DFT results

DFT-PBEsol run on tetragonal YAg2Zn2 in I4/mmm, biaxially strained by -2.4% in the (110) plane finished: average DOS within approximately ±0.2 eV of the Fermi level = 0.538 states/eV per atom, energy relative to the unstrained structure = 11.49 meV per atom, average in-plane normal stress (+ tensile, − compressive) = -4.265 GPa
SCAN run on trigonal PtAs in P-3m1 finished: average DOS within approximately ±0.2 eV of the Fermi level = 0.345 states/eV per atom, mean carrier speed at the Fermi energy = 9.422 10⁵ m/s
DFT-PBEsol run on tetragonal Ba2Sb in I4/mmm, -1.5% strain applied along the [110] axis (remark: doubtful) finished: average DOS within approximately ±0.2 eV of the Fermi level = 0.697 states/eV per atom
r²SCAN+rVV10 run on orthorhombic IrNi5 in Cmmm, biaxially strained by -1.5% in the (010) plane finished: average DOS within approximately ±0.2 eV of the Fermi level = 1.120 states/eV per atom, spin polarization P close to the Fermi level = -67.55 %, maximum site-projected spin moment = 0.850 μB
DFT-r2SCAN run on monoclinic CaMgLaWO6 in Cm finished: average DOS within approximately ±0.2 eV of the Fermi level = 0.392 states/eV per atom
DFT-HSE06 run on Ga3NPSb in P3m1, at 4 GPa finished: average DOS within approximately ±0.2 eV of the Fermi level = 0.078 states/eV per atom
WC run on cubic TaNiSi in F-43m, biaxially strained by -1% in the (001) plane finished: average DOS within approximately ±0.2 eV of the Fermi level = 0.733 states/eV per atom, mean carrier speed at the Fermi energy = 3.842 10⁵ m/s
DFT-HSE06 run on CdNi2AuN in P4/mmm finished: average DOS within approximately ±0.2 eV of the Fermi level = 0.308 states/eV per atom
mTASK run on HfGe2 in Cmcm finished: average DOS within approximately ±0.2 eV of the Fermi level = 0.241 states/eV per atom
DFT-r2SCAN run on tetragonal Sr2RuZnO6 in I4/m finished: average DOS within approximately ±0.2 eV of the Fermi level = 0.410 states/eV per atom, spin polarization P close to the Fermi level = 100 %, maximum site-projected spin moment = 1.208 μB
DFT-r2SCAN run on tetragonal Pt5GaP in P4/mmm, constrained to the Pt5SnP lattice finished: average DOS within approximately ±0.2 eV of the Fermi level = 0.179 states/eV per atom
DFT-PBEsol run on CuPd2In in Fm-3m, on the lattice of HfPd2In finished: average DOS within approximately ±0.2 eV of the Fermi level = 0.454 states/eV per atom, mean carrier speed at the Fermi energy = 7.480 10⁵ m/s
DFT-HSE06 run on Hf2CrN3 in Immm, +0.75% biaxial strain in the (001) plane finished: average DOS within approximately ±0.2 eV of the Fermi level = 0.174 states/eV per atom, spin polarization P close to the Fermi level = -11.79 %, maximum site-projected spin moment = 2.944 μB, energy relative to the unstrained structure = 2.139 meV per atom, average in-plane normal stress (+ tensile, − compressive) = 3.948 GPa
BLYP run on orthorhombic Mo2Al in Fmmm finished: average DOS within approximately ±0.2 eV of the Fermi level = 0.659 states/eV per atom, mean carrier speed at the Fermi energy = 5.408 10⁵ m/s, Drude ħω_p (rms average over x, y and z) = 6.072 eV, direction-averaged ρλ = 8.040 10⁻¹⁶ Ω m²
DFT-PBEsol run on orthorhombic HfZrCoNi in Amm2, biaxially strained by +1% in the (001) plane finished: average DOS within approximately ±0.2 eV of the Fermi level = 0.764 states/eV per atom, mean carrier speed at the Fermi energy = 3.177 10⁵ m/s, energy relative to the unstrained structure = 0.832 meV per atom, average in-plane normal stress (+ tensile, − compressive) = 1.050 GPa
DFT (LDA) run on Si2CGe in P3m1, +1.6% biaxial strain in the (0001) plane finished: average DOS within approximately ±0.2 eV of the Fermi level = 0.203 states/eV per atom, mean carrier speed at the Fermi energy = 4.925 10⁵ m/s, energy relative to the unstrained structure = 4.827 meV per atom, average in-plane normal stress (+ tensile, − compressive) = 3.578 GPa
rVV10 run on trigonal Ti2PtS3Se3 in P3m1, constrained to the Sn2PtS3Se3 lattice finished: average DOS within approximately ±0.2 eV of the Fermi level = 0.350 states/eV per atom
DFT (LDA) run on orthorhombic WTa2Mo3 in Cmm2 finished: average DOS within approximately ±0.2 eV of the Fermi level = 0.550 states/eV per atom
WC run on tetragonal Cu3Ag in I4/mmm finished: average DOS within approximately ±0.2 eV of the Fermi level = 0.282 states/eV per atom, mean carrier speed at the Fermi energy = 11.30 10⁵ m/s
DFT-HSE06 run on Rh2AgCu3 in P4/mmm finished: average DOS within approximately ±0.2 eV of the Fermi level = 0.443 states/eV per atom, spin polarization P close to the Fermi level = -47.41 %, maximum site-projected spin moment = 1.190 μB
SOGGA run on rhombohedral LaZnSbN in R3m, constrained to the LaZnAsN lattice finished: average DOS within approximately ±0.2 eV of the Fermi level = 0.678 states/eV per atom, mean carrier speed at the Fermi energy = 3.295 10⁵ m/s
AM05 run on tetragonal MnTiNbAu in P4mm finished: average DOS within approximately ±0.2 eV of the Fermi level = 0.821 states/eV per atom, mean carrier speed at the Fermi energy = 3.171 10⁵ m/s, spin polarization P close to the Fermi level = -31.33 %, maximum site-projected spin moment = 2.966 μB
DFT-PBEsol run on tetragonal CaPtGeH in P4/nmm finished: average DOS within approximately ±0.2 eV of the Fermi level = 0.431 states/eV per atom, stiffness matrix element C11 = 106.0 GPa, stiffness matrix element C12 = 16.76 GPa, stiffness matrix element C13 = 40.62 GPa, stiffness matrix element C33 = 87.34 GPa, stiffness matrix element C44 = 51.76 GPa
DFT-r2SCAN run on rhombohedral Ta2CoAl3 in R-3m, +1% strain applied along the [11-20] axis finished: average DOS within approximately ±0.2 eV of the Fermi level = 0.751 states/eV per atom, energy relative to the unstrained structure = 1.294 meV per atom, longitudinal stress in uniaxial tension (+) or compression (−) = 2.825 GPa
DFT (LDA) run on tetragonal MoGaAs in P4/nmm, constrained to the TaGaAs lattice finished: average DOS within approximately ±0.2 eV of the Fermi level = 0.223 states/eV per atom
DFT-PBEsol run on cubic Sc3GaN in Pm-3m finished: average DOS within approximately ±0.2 eV of the Fermi level = 0.426 states/eV per atom, Hill shear modulus = 93.82 GPa, isotropic Young's modulus in the Voigt–Reuss–Hill (VRH) scheme = 223.3 GPa, stiffness matrix element C11 = 260.4 GPa, stiffness matrix element C12 = 49.71 GPa, stiffness matrix element C44 = 86.84 GPa
DFT-HSE06 run on trigonal Zr2TiSe3Te3 in P3m1 finished: average DOS within approximately ±0.2 eV of the Fermi level = 0.164 states/eV per atom
DFT-PBEsol run on cubic MgIrRhAl in F-43m finished: average DOS within approximately ±0.2 eV of the Fermi level = 0.262 states/eV per atom, mean carrier speed at the Fermi energy = 9.442 10⁵ m/s, Hill shear modulus = 106.8 GPa, isotropic Young's modulus in the Voigt–Reuss–Hill (VRH) scheme = 269.4 GPa, stiffness matrix element C11 = 317.7 GPa, stiffness matrix element C12 = 123.1 GPa
DFT-PBEsol run on hexagonal Zr2NbN in P63/mmc finished: average DOS within approximately ±0.2 eV of the Fermi level = 0.926 states/eV per atom
DFT-HSE06 run on tetragonal Pt2AgCu5 in P4/mmm finished: average DOS within approximately ±0.2 eV of the Fermi level = 0.283 states/eV per atom
DFT-r2SCAN run on orthorhombic Fe2InB2 in Cmmm, constrained to the Fe2AlB2 lattice finished: average DOS within approximately ±0.2 eV of the Fermi level = 0.194 states/eV per atom, spin polarization P close to the Fermi level = 19.26 %, maximum site-projected spin moment = 1.508 μB
DFT (LDA) run on orthorhombic NbRuIrCu in Pmmm finished: average DOS within approximately ±0.2 eV of the Fermi level = 0.921 states/eV per atom, mean carrier speed at the Fermi energy = 2.879 10⁵ m/s